DFT results

- Pb5Si3 (R3m): DFT-PBEsol density of states within about 0.2 eV of the Fermi level 0.171 states/eV per atom
- In2NAs (P-4m2): DFT (LDA) density of states within about 0.2 eV of the Fermi level 0.158 states/eV per atom, mean Fermi velocity 2.934 10⁵ m/s
- RbKRhF6 (F-43m), -1.5% [001] uniaxial strain: DFT-PBEsol density of states within about 0.2 eV of the Fermi level 0.798 states/eV per atom, spin polarisation near the Fermi level -99.35 %, largest spin moment on one atom 0.684 μB
- fcc CoH: DFT-r2SCAN density of states within about 0.2 eV of the Fermi level 0.434 states/eV per atom, mean Fermi velocity 4.079 10⁵ m/s, spin polarisation near the Fermi level -58.41 %, shear modulus (Hill average) 122.2 GPa, Young's modulus (Hill average) 308.3 GPa, elastic constant C11 367.2 GPa
- ReRu (P3m1), +3% biaxial strain in (0001), no Poisson relaxation: WC density of states within about 0.2 eV of the Fermi level 0.791 states/eV per atom
- AuPAsI (Pmm2): PBEsol+SOC density of states within about 0.2 eV of the Fermi level 0.472 states/eV per atom, mean Fermi velocity 7.098 10⁵ m/s
- Nb6CoCu (Pm-3), -0.8% uniaxial strain along [001]: DFT-PBEsol density of states within about 0.2 eV of the Fermi level 0.951 states/eV per atom, energy relative to the unstrained cell 1.169 meV/atom, uniaxial stress, positive in tension -2.728 GPa
- TiNbAl6 (Cmmm), -1.5% strain along [100], no Poisson relaxation: optB88-vdW density of states within about 0.2 eV of the Fermi level 0.320 states/eV per atom, energy relative to the unstrained cell 3.155 meV/atom, uniaxial stress, positive in tension -4.411 GPa
- TaNb2C3 (R32), -1.5% [0001] uniaxial strain: DFT-PBE density of states within about 0.2 eV of the Fermi level 0.802 states/eV per atom
- Mg4As2Se (P4/mmm): PBE+D4 density of states within about 0.2 eV of the Fermi level 0.384 states/eV per atom
- Ti4Cu5Ni (P4/mmm): optB88-vdW density of states within about 0.2 eV of the Fermi level 1.041 states/eV per atom, spin polarisation near the Fermi level 3.79 %
- WRuN (I-4m2): DFT-PBE density of states within about 0.2 eV of the Fermi level 0.753 states/eV per atom
- LaNi2Sn2 (I4/mmm): DFT-PBE density of states within about 0.2 eV of the Fermi level 0.788 states/eV per atom
- Hf2CoNi2Si4 (Imm2), P = 3 GPa: DFT-r2SCAN density of states within about 0.2 eV of the Fermi level 0.607 states/eV per atom
- rock-salt LaSb (Fm-3m): DFT-PBEsol (remark: doubtful) density of states within about 0.2 eV of the Fermi level 0.153 states/eV per atom
- LiAu2Sb2 (I4/mmm), P = 1.5 GPa: DFT-r2SCAN density of states within about 0.2 eV of the Fermi level 0.226 states/eV per atom